Crystal & Symmetry & Case & Functional & Remark & Result \\
\hline
SnK$_2$As$_2$ & Ibam, no. 72 & [010] axis strained by +1.6%, remaining dimensions unchanged & DFT (r2SCAN) & doubtful & hole mass (harmonic mean over directions) 1.446 m_e \\
SrCsP & P4/nmm, no. 129 & - & DFT-PBEsol & - & lowest optical phonon at the zone centre (negative if imaginary) 31.77 cm⁻¹ \\
Cu$_6$AgNi & Pmm2, no. 25 & +2% biaxial (010) strain at constant perpendicular cell length & hybrid DFT (HSE06) & - & density of states within about 0.2 eV of the Fermi level 0.286 states/eV per atom; energy relative to the unstrained cell 9.129 meV/atom; mean in-plane stress, positive in tension 5.370 GPa \\
SnPdTi$_6$ & P$\bar{3}$, no. 147 & - & optB86b-vdW & - & density of states within about 0.4 eV of the Fermi level 1.214 states/eV per atom \\